Q: What does TASK on r2SCAN geometries give for SiGe (F-43m) at a substitutional Pb doping level of 3.7×10²⁰ cm⁻³ (Ge-site dopant fraction x = 1.56%) (periodically doped ordered alloy, neutral impurities, r2SCAN cell parameters from before doping, excluding SOC) (remark: not checked against measurements)?
A: The energy of the conduction valley at L relative to the band edge (undoped host) is 0.541 eV and the change on doping in the energy of the conduction valley at L relative to the band edge is 0.001 eV.